Calculated properties

Q: What does PBEsol give for BaBiLa in I4/mmm, no. 139?
A: The volume is 38 Å³ per atom.